crystal & functional & remark & transition-state energy relative to the isolated atom, for passage through the sheet [eV] & relative energy of the pass-through transition state (zero: adatom on pristine sheet) [eV] \\
\hline
single Y atom on free-standing graphene with a six-atom vacancy (one ring removed) whose 6 edge atoms are each terminated by one F & rev-vdW-DF2 on r²SCAN+rVV10 geometries & the same calculation in r2SCAN+rVV10 missed its lab check & -2.02 & -0.32 \\
one Re adatom on free-standing monolayer h-BN with a four-atom hole (one N and its three neighbours) whose 6 rim atoms each carry one H & HSE06+rVV10 on r²SCAN+rVV10 geometries & the same calculation in r2SCAN+rVV10 missed its lab check & 1.37 & 1.58 \\